a hydrogen-like model (on r2SCAN's band mass) gives the point defect C_Ga in beta-Ga2O3 in C2/m, no. 12 (remark: a hydrogen-like estimate) a defect's donor level by HSE06, below the conduction-band bottom of 0.03 eV and a defect's deepest level by HSE06, from the nearer band edge of 0.03 eV.